Calculated properties

crystal; symmetry; measured; theory; ΔE_f [eV atom⁻¹]
Ca4Pb3Te2I10; P-3m1; -; r2SCAN+rVV10; -1.38
MgCl₂·H₂O; No. 31; MgCl2(H2O)1 (Pnma): formation enthalpy -231.03 kcal/mol, or -1.6697 eV/atom (298 K); rev-vdW-DF2; -1.57
CuCoF6; R-3; -; r2SCAN; -1.92
Tl₃Fe₂Cl₉; No. 164; -; r2SCAN+U+rVV10; -1.14
K₂ZnTe₂; No. 139; -; r2SCAN; -0.91
La₃PbN; No. 221; -; PBE; -0.92
Fe3As; I4/mmm; -; r2SCAN; 0.01
Cu₂RhO₃; No. 12; -; r2SCAN; -0.77
γ-silver sulfide iodide; -; -; PBE; -0.09
Ta₂NiTe₃; No. 11; -; r2SCAN+rVV10; -0.26
Cs₅MnS₃I; No. 1; -; PBE; -1.04
Mn₄Pt₉Au₃; No. 221; -; r2SCAN; -0.44
Pb2TiTeO6; P4mm; -; r2SCANh; -1.80
SrScCl₅; No. 14; -; r2SCAN; -2.61
ZrCoGaAl₄; No. 123; -; r2SCAN; -0.50
Mo₃B₄; No. 71; -; r2SCAN; -0.43
Cs₂CuBi; No. 63; -; r2SCAN+rVV10; -0.32
K3GaAs2; Ibam; -; HSEsol; -0.53
LiBaTaS₄; No. 82; -; r2SCAN; -1.63
Sr₂MnAs₂; No. 72; -; r2SCAN+rVV10; -1.19
Sr2Co2O5; Pmmm; -; r2SCAN+U; -2.05
CsZnAlTe₃; No. 20; -; PBE; -0.67
Rb₂Cr₃S₄; No. 8; -; r2SCAN+rVV10; -1.08
Sr₃PbNiO₆; No. 167; -; r2SCAN; -2.21